Task: estimate the HSE06 ΔSCF on r²SCAN+rVV10 geometries result for a C atom (in C8H11O2Si; bonded to 3 H and O; one of 2 alike) of reacted SiPh(OMe)3 (split into C8H11O2Si (on O) and CH3O (on Si)) on dehydrated amorphous SiO<sub>2</sub> surface exposing strained silicon atoms and bearing 1.4 free OH groups per square nanometer (coverage 0.69 per nm²) (remark: its lab check passed, but had no case like this; one small patch, and a learned potential made the glass; the surface is metastable, as it has a lower form; other products may be lower).
Answer: carbon 1s ionisation energy referred to the adsorbate-free surface's vacuum level after calibration against a single measured line 291.34 eV

Q: What does RPBE give for the Co monomer on a monolayer of Ti strained pseudomorphically to Ta(110) (remark: the same calculation in r2SCAN+rVV10 missed its lab check on metal adatoms; functionals disagree on its spin; the added element's arrangement is assumed)?
A: The atomic adsorption energy with respect to the isolated atom (negative means binding) is -4.166 eV.

Task: estimate the DFT-PBEsol result for a Ruddlesden-Popper Sr<sub>4</sub>Ti<sub>3</sub>O<sub>10</sub> supercell (2 f.u.) in which Ca replaces 4 of the Sr atoms (lowest arrangement found, stress-free, space group Aea2, the ideal Ruddlesden-Popper cell's axes a ≤ b) (remark: not checked against measurements; the Ruddlesden-Popper cell can't hold tilts that may lower it).
Answer: lattice parameter a 3.884 Å, lattice parameter b 3.884 Å, lattice parameter c 27.016 Å, V/f.u. 203.75 Å3, average M–X–M angle between connected octahedra 167.1 ° and maximum deviation of the cell angles from 90° 0.3 °

Q: What does ωB97M-V//ωB97X-D3(BJ) give for the gas-phase reaction IrF(NH<sub>2</sub>)⁻ → Ir(NH<sub>2</sub>) + F⁻ (remark: not checked against measurements)?
A: The dissociation energy at 0 K is 3.25 eV.